DFT results

compound, symmetry, method, average volume per atom [Å^3/atom]
AgSbTe3, "R-3m, #166", r²SCAN+D4, 29